First-principles data

C38H30S2 (No. 2)
functional: r²SCAN+rVV10 shifted to the HSE06 gap
calculated onset above band gap: 0.00 eV
onset of direct absorption at 10 per μm: 1.57 eV
direct absorption at 589 nm: 3.3 per μm
efficiency of an ideal solar cell 0.5 μm thick by direct absorption: 26.7 %

Mn-Fe-Ir-Ga compound MnFeIr4Ga2 (No. 123)
functional: r2SCAN
formation energy: -0.4 eV per atom

Cr-Rh-Ir compound Cr4RhIr7 (No. 2)
functional: r2SCAN
site moments (Rh): -0.08 μB

Hf-Zr-Sn compound HfZrSn4 (No. 38)
functional: r2SCAN
shear modulus: 49.1 GPa
Young's modulus: 125 GPa
Poisson ratio: 0.27
density: 8.99 g/cm³
hydrostatic bulk modulus: 88.7 GPa
universal anisotropy index: 0.38

alpha-zirconium tungstate
functional: r2SCAN
mean Bader charge (Zr): 2.80 e
mean Bader charge (W): 3.03 e
mean Bader charge (O): -1.11 e

Ag2GeSbTe4 (No. 10)
functional: r²SCAN+rVV10
resistivity times mean free path along worst axis: 26.3 ×10⁻¹⁶ Ω m²

SrSn2Te3 (P-3m1)
functional: r²SCAN+rVV10
nearest neighbours (Sn–Te): 3.19 Å
nearest neighbours (Sr–Te): 3.31 Å

CaMg2Al2N4 (Cm)
functional: r2SCAN
gap slope with pressure: 40.6 meV/GPa
calculated gap slope with log volume: -5.63 eV
calculated least direct gap slope with log volume: -5.87 eV
hydrostatic bulk modulus: 139 GPa

Ca2Ti2O5Se2 (No. 12)
functional: HSE06
calculated least direct gap: 1.52 eV
calculated band gap with spin-orbit coupling: 0.91 eV

potassium thallium iron bromide KTlFeBr5 (No. 15)
functional: r²SCAN+U+rVV10
electron density of states mass: 13 m_e
effective density of conduction states at 300 K: 1.2e+21 per cm³
distance to the next conduction band of its spin: 0.00 eV
hole mass: 4.5 m_e
hole density of states mass: 4.7 m_e
effective density of valence states at 300 K: 2.6e+20 per cm³

La-Rh-Ir-Al compound La2RhIrAl4 (No. 38)
functional: r2SCAN
calculated band gap with spin-orbit coupling: 0.00 eV

LuCo(CO3)2 (No. 148)
functional: r²SCAN+U
electrons per atom (filled shells, C 2p): 1.4
band centre from the valence band top (filled shells, C 2p): -9.73 eV
electrons per atom (filled shells, O 2p): 4.6
band centre from the valence band top (filled shells, O 2p): -6.80 eV